Q: What does r2SCAN+U give for Au₂CuF₈ (P2₁/c, monoclinic)?
A: The Cu 3d orbital occupancy per atom is 9.1, the VBM-referenced center of mass of the occupied Cu 3d partial DOS is -3.11 eV, the Au 5d orbital occupancy per atom is 8.6, the VBM-referenced center of mass of the occupied Au 5d partial DOS is -2.68 eV, the F 2p orbital occupancy per atom is 5.6 and the VBM-referenced center of mass of the occupied F 2p partial DOS is -3.11 eV.

Q: What does DFT-r2SCAN give for ZnAu₂Y (Pnma, orthorhombic)?
A: The total DOS at the Fermi energy calculated with SOC is 0.53 per eV per atom.

Q: What does DFT-r2SCAN give for GaZr₄Si (P4/mcc, tetragonal)?
A: The Si 3p orbital occupancy per atom is 3.0 and the band center ε_3p − E_F of occupied Si states is -2.76 eV.

Task: estimate the DFT-r2SCAN result for Nb₁₀Ba₉O₃₀ (P-1, triclinic) (remark: metallic, and in good metals electrons carry most of the heat).
Answer: B/G ratio 1.81, longitudinal elastic wave velocity (v_l) 7.10 km/s, transverse acoustic velocity 4.01 km/s, Debye-averaged speed of sound 4.46 km/s, Debye characteristic temperature 552 K and minimum lattice contribution to the thermal conductivity 1.5 W m⁻¹ K⁻¹